Computed values

Q: What does rev-vdW-DF2 give for MoF2* on the Si-terminated hexagonal MoSi2(10-11) surface?
A: The shortest adsorbate-to-substrate Mo–Si bond distance is 2.49 Å, the nearest-neighbor distance from adsorbate Mo to surface Mo is 2.56 Å, the shortest adsorbate-to-substrate F–Si bond distance is 1.71 Å and the r_max(Mo–F), adsorbate-internal bonds is 2.37 Å.